Simulation summary

We ran transition-state theory on ωB97M-V//r2SCAN+rVV10 on (cyclopentadienyl)tris(dimethylamido)hafnium adsorbed on amorphous SiO2 surface with 4.1 F atoms per nm² (10 Pa gas pressure, 1.45 nm² cell) (remark: not checked against measurements; one patch of a glass that a learned potential made; the slab has a lower form) and found that its log10 of the equilibrium fractional coverage of the molecular (non-dissociated) precursor state at 250 °C, ignoring its reactions is -9.7.